Simulation summary

DFT-r2SCAN gives Zr3RhPt2In2Al (space group Amm2) an EFG Vzz (Rh) of 8.27 ×10²¹ V/m², a (Vxx − Vyy)/Vzz at the Rh site of 0.19, an EFG Vzz (In) of 5.52 ×10²¹ V/m², a (Vxx − Vyy)/Vzz at the In site of 0.55, a modulus of the indium nuclear quadrupole coupling e²Qq/h of 103 MHz and a frequency of the uppermost In NQR line of 16.7 MHz. DFT-r2SCAN predicts that LaPtSnSi (space group P21/m) has an EFG Vzz (Si) of -2.73 ×10²¹ V/m² and a (Vxx − Vyy)/Vzz at the Si site of 0.06. r2SCAN+rVV10 predicts that InGaThCl6 (space group P-31c, No. 163) has an EFG Vzz (In) of 1.64 ×10²¹ V/m², a (Vxx − Vyy)/Vzz at the In site of 0.00, a modulus of the indium nuclear quadrupole coupling e²Qq/h of 30.7 MHz, a frequency of the uppermost In NQR line of 5.11 MHz, an EFG Vzz (Ga) of 0.75 ×10²¹ V/m² and a (Vxx − Vyy)/Vzz at the Ga site of 0.00. DFT-r2SCAN gives CuTi4N3 (space group P63/mmc, No. 194) an EFG Vzz (Cu) of -6.74 ×10²¹ V/m², a (Vxx − Vyy)/Vzz at the Cu site of 0.00, a modulus of the copper nuclear quadrupole coupling e²Qq/h of 35.9 MHz and a frequency of the uppermost Cu NQR line of 17.9 MHz. DFT-r2SCAN predicts that CaLaGa3S7 (space group P21, No. 4) has an EFG Vzz (Ca) of -2.39 ×10²¹ V/m², a (Vxx − Vyy)/Vzz at the Ca site of 0.23, a modulus of the calcium nuclear quadrupole coupling e²Qq/h of 2.36 MHz, a frequency of the uppermost Ca NQR line of 0.502 MHz, an EFG Vzz (La) of -9.88 ×10²¹ V/m² and a (Vxx − Vyy)/Vzz at the La site of 0.87. r2SCAN+rVV10 gives UOCl4 (space group I4/m, No. 87) an EFG Vzz (U) of -13.0 ×10²¹ V/m², a (Vxx − Vyy)/Vzz at the U site of 0.00, an EFG Vzz (O) of 3.54 ×10²¹ V/m², a (Vxx − Vyy)/Vzz at the O site of 0.00, a modulus of the oxygen nuclear quadrupole coupling e²Qq/h of 2.19 MHz and a frequency of the uppermost O NQR line of 0.658 MHz. DFT-r2SCAN predicts that SrCa2Zn2Ga2 (space group R-3m, No. 166) has an EFG Vzz (Sr) of -2.15 ×10²¹ V/m², a (Vxx − Vyy)/Vzz at the Sr site of 0.00, a modulus of the strontium nuclear quadrupole coupling e²Qq/h of 15.8 MHz, a frequency of the uppermost Sr NQR line of 2.64 MHz, an EFG Vzz (Ca) of 2.10 ×10²¹ V/m² and a (Vxx − Vyy)/Vzz at the Ca site of 0.00. DFT-r2SCAN gives AlVO4 (space group C2/m) an EFG Vzz (Al) of -1.80 ×10²¹ V/m², a (Vxx − Vyy)/Vzz at the Al site of 0.70, a modulus of the aluminum nuclear quadrupole coupling e²Qq/h of 6.37 MHz, a frequency of the uppermost Al NQR line of 1.77 MHz, an EFG Vzz (V) of 2.39 ×10²¹ V/m² and a (Vxx − Vyy)/Vzz at the V site of 0.52.